Computed values

Calculations on Mn5Co6Si (space group #71) with BEEF-vdW (remark: doubtful: it includes the strain energy of another functional's geometry) yield a formation energy from the elements of -0.18 eV per atom.
Calculations on C20H8N2S4 (space group #4) (P = 4.5 GPa) with rVV10 yield a harmonic average of the effective mass of holes over crystal directions of 1.369 mₑ.